{"formula": "Pb2MnO3", "sg": "P-3m1", "xc": "HSE", "remark": "doubtful: the result may owe much to the strain of another method's geometry", "computed bandgap energy [eV]": 0.00}
{"formula": "Sn8SiC7", "sg": "P3m1", "case": "at 2 GPa", "xc": "r²SCAN+rVV10", "computed bandgap energy [eV]": 0.00}
{"formula": "Ag2ZnSiO4", "sg": "Pc", "case": "(010) in-plane biaxial strain of +0.5%", "xc": "GGA-PBEsol", "computed bandgap energy [eV]": 0.56}
{"formula": "ZrNi4Sb", "sg": "F-43m", "case": "(001) in-plane biaxial strain of +2.4%", "xc": "HSE", "computed bandgap energy [eV]": 0.00}
{"formula": "ordered Sr0.75Ca0.25NiO2", "sg": "Pm", "xc": "HSE", "computed bandgap energy [eV]": 2.37}
{"formula": "NbAg3", "sg": "P4/nmm", "xc": "r²SCAN", "computed bandgap energy [eV]": 0.00}
{"formula": "TaCo", "sg": "P4/mmm", "case": "on the lattice of TaPd", "xc": "HSE12s", "computed bandgap energy [eV]": 0.00}
{"formula": "NbFeIrNi", "sg": "Pmmm", "xc": "PBEsol+DMFT", "computed bandgap energy [eV]": 0.00}